compound; case; method; remark; impurity segregation energy from substitutional solution in bulk rhodium, energetically most favourable site (negative if bound) [eV]
Ag at the Rh(111)/TiN(111) coincidence interface with Ti-terminated TiN; one impurity atom per 1.00 nm², near-coincidence match of 16:13 surface cells, in-plane rotation 13.9°, misfit accommodated by straining TiN -0.4% and -0.4%; PBEsol; "not checked against measurements; an idealized interface, with no sites tried inside the TiN"; -0.30